single-layer Al₂Te₃ with an α-In₂Se₃-type structure (in a form with sixfold metals and the middle anion centred (AbCaB), on its own relaxed lattice) was studied in DFT (LDA) (remark: not checked against measurements; the gap closes away from the polar form, so it's sensitive to the k-mesh), where its energy relative to the polar form equals 67.43 meV per 5-atom cell.
Within DFT-r2SCAN, an α-In₂Se₃-type monolayer of Al₂Se₂Te (Se-Al-Te-Al-Se from the bottom) (in a form with sixfold metals and the middle anion centred (AbCaB), on its own relaxed lattice) (remark: not checked against measurements) is found to have an energy relative to the polar form of 88.34 meV per 5-atom cell.
Within DFT (LDA), an α-In₂Se₃-structured AlInSeTe₂ monolayer ordered Te-Al-Se-In-Te from its bottom face (the polar form is the one with its fourfold metal below, in the reversed form with its fourfold metal above, on the polar form's lattice) (remark: not checked against measurements; the gap closes away from the polar form, so it's sensitive to the k-mesh) is found to have an energy relative to the polar form of 116.20 meV per 5-atom cell.
Within DFT (LDA), Ga₂SSe₂ monolayer, α-In₂Se₃ structure, sulfur-gallium-selenium-gallium-selenium from the bottom (the polar form is the one with its fourfold metal below, in a form that is polar, but stacked as AbBaC, on the polar form's lattice) (remark: not checked against measurements; the gap closes away from the polar form, so it's sensitive to the k-mesh) is found to have an energy relative to the polar form of 6.26 meV per 5-atom cell.
Within HSE06 on r2SCAN+rVV10 geometries, an α-In₂Se₃-structured GaInSSe₂ monolayer ordered Se-Ga-S-In-Se from its bottom face (the polar form is the one with its fourfold metal below, in a form with sixfold metals and the middle anion centred (AbCaB), on the polar form's lattice) (remark: not checked against measurements) is found to have an energy relative to the polar form of 783.17 meV per 5-atom cell.
α-In₂Se₃-type monolayer AlInTe₃ (Te-Al-Te-In-Te, bottom to top) (the polar form is the one with its fourfold metal below, lowest form kept from a search in a 1×2 cell, on the polar form's lattice, space group P3m1) was studied in r2SCAN+rVV10 (remark: not checked against measurements; only roughly relaxed, and may have returned to the polar or another known form), where its energy relative to the polar form equals 0.00 meV per 5-atom cell, its magnitude of the electrostatic potential step across it equals 1.12 V and its thickness between its outer atomic planes equals 7.06 Å.
Within DFT (LDA), α-In₂Se₃-type monolayer GaInTe₃ (Te-Ga-Te-In-Te, bottom to top) (the polar form is the one with its fourfold metal below, in a form that is polar, but stacked as AbBaC, on the polar form's lattice) (remark: not checked against measurements; the gap closes away from the polar form, so it's sensitive to the k-mesh) is found to have an energy relative to the polar form of 17.03 meV per 5-atom cell.
an α-In2Se3-type monolayer of AlInS2Se (S-Al-Se-In-S from the bottom) (the polar form is the one with its fourfold metal below, in a form with sixfold metals and the middle anion centred (AbCaB), on its own relaxed lattice) was studied in DFT (LDA) (remark: not checked against measurements), where its energy relative to the polar form equals -99.03 meV per 5-atom cell.
Within r2SCAN+rVV10, an α-In2Se3-type monolayer of Ga2Se2Te (Se-Ga-Te-Ga-Se from the bottom) (in a form with both metals fourfold, on its own relaxed lattice) (remark: not checked against measurements; rough, as the gap is nearly or fully closed; the gap closes away from the polar form, so it's sensitive to the k-mesh; the polar form is unstable) is found to have an energy relative to the polar form of -88.27 meV per 5-atom cell.
Within DFT-r2SCAN, an α-In2Se3-type monolayer of Al2SeTe2 (Se-Al-Te-Al-Te from the bottom) (the polar form is the one with its fourfold metal below, in the reversed form with its fourfold metal above, on the polar form's lattice) (remark: not checked against measurements) is found to have an energy relative to the polar form of 78.00 meV per 5-atom cell and an electrostatic potential step (vacuum above minus below) of 1.770 V.
Within DFT-r2SCAN, α-In₂Se₃-type monolayer AlGaTe₃ (Te-Al-Te-Ga-Te, bottom to top) (the polar form is the one with its fourfold metal below, in a form that is polar, but stacked as AbBaC, on the polar form's lattice) (remark: not checked against measurements; the gap closes away from the polar form, so it's sensitive to the k-mesh; the polar form is unstable) is found to have an energy relative to the polar form of -2.48 meV per 5-atom cell.
In₂SSe₂ monolayer, α-In₂Se₃ structure, sulfur-indium-selenium-indium-selenium from the bottom (the polar form is the one with its fourfold metal below, in a form with sixfold metals and the middle anion centred (AbCaB), on its own relaxed lattice) was studied in DFT (LDA) (remark: not checked against measurements), where its energy relative to the polar form equals -49.27 meV per 5-atom cell.
Within DFT-PBEsol, single-layer In₂Te₃ with an α-In₂Se₃-type structure (in a form with sixfold metals and the middle anion centred (AbCaB), on its own relaxed lattice) (remark: not checked against measurements; the gap closes away from the polar form, so it's sensitive to the k-mesh) is found to have an energy relative to the polar form of 59.01 meV per 5-atom cell.
Within r2SCAN+rVV10, an α-In2Se3-type monolayer of In2S2Se (S-In-Se-In-S from the bottom) (in a form that is polar, but stacked as AbBaC, on the polar form's lattice) (remark: not checked against measurements) is found to have an energy relative to the polar form of 3.25 meV per 5-atom cell.
Within DFT-PBEsol, 2D In₂Se₃ (monolayer, structure type α-In₂Se₃) (at -4% biaxial strain, in a form with sixfold metals and the middle anion off-centre, on the polar form's lattice) (remark: not checked against measurements) is found to have an energy relative to the polar form of -103.37 meV per 5-atom cell.
Within DFT-PBEsol, single-layer Ga₂S₃ with an α-In₂Se₃-type structure (at +1% biaxial strain, in a form with both metals fourfold, on the polar form's lattice) (remark: not checked against measurements) is found to have an energy relative to the polar form of 108.28 meV per 5-atom cell.
an α-In₂Se₃-type monolayer of In₂SeTe₂ (Te-In-Se-In-Te from the bottom) (in a form that is polar, but stacked as AbBaC, on its own relaxed lattice) was studied in DFT-r2SCAN (remark: not checked against measurements), where its energy relative to the polar form equals 12.65 meV per 5-atom cell.